Simulation summary

| compound | symmetry | method | remark | energy of mixing from Ti3Rh2Cu2Al and Nb3Rh2Cu2Al in the Pmm2 structure [meV/atom] |
|---|---|---|---|---|
| TiNb5Rh4Cu4Al2 | Fmm2 | mBEEF | doubtful: it includes the strain energy of another functional's geometry | -3.123 |